Simulation summary

According to r2SCAN, wurtzite Si0.5Ge0.5 (remark: doubtful: it includes the strain energy of another functional's geometry) has a heat of formation of 0.04 eV atom⁻¹.
At the vdW-DF-cx level, MoTaSe2Te2 (#187) (remark: doubtful: it includes the strain energy of another functional's geometry) shows a heat of formation of -0.39 eV atom⁻¹.
At the optB88-vdW level, L10-ordered GaMn shows a heat of formation of -0.05 eV atom⁻¹.
At the r2SCAN level, SnTiPb2O6 (#38) (remark: doubtful: it includes the strain energy of another functional's geometry) shows a heat of formation of -2.13 eV atom⁻¹.
According to revTPSS, AlB5N6 (#189) (remark: doubtful: it includes the strain energy of another functional's geometry) has a heat of formation of -1.00 eV atom⁻¹.
At the r2SCAN level, PdSe (#186) shows a heat of formation of -0.12 eV atom⁻¹.
According to PET-MAD-S 1.6 (machine-learned potential), AgCd2InS4 (Pmn21) has a heat of formation of -0.71 eV atom⁻¹.
At the PBEsol level, VTiSi4 (Amm2) shows a heat of formation of -0.51 eV atom⁻¹.
According to LDA, Sn2Zn3Cu (#25) has a heat of formation of 0.19 eV atom⁻¹.
At the PBEsol level, NiZrGeSi (#31) shows a heat of formation of -0.60 eV atom⁻¹.
At the PET-OMAD-S (machine-learned potential) level, In3AlAs4 (Cm) (Cm order with 46% unlike pairs) shows a heat of formation of -0.25 eV atom⁻¹.
At the revTPSS level, TiRuO3 (Cc) (remark: doubtful: it includes the strain energy of another functional's geometry) shows a heat of formation of -1.98 eV atom⁻¹.
At the optB88-vdW level, TaSiC2 (#115) shows a heat of formation of 0.10 eV atom⁻¹.
Measurements on TiO2 (phase not stated) find a formation enthalpy of -3.246 eV/atom (298.15 K). At the PBEsol level, TiO2 (#62) shows a heat of formation of -3.11 eV atom⁻¹.
At the LDA level, TiPS3 (#12) (remark: doubtful: it includes the strain energy of another functional's geometry) shows a heat of formation of -0.86 eV atom⁻¹.
According to LDA, SnPbAs2 (#160) (remark: doubtful: it includes the strain energy of another functional's geometry) has a heat of formation of 0.11 eV atom⁻¹.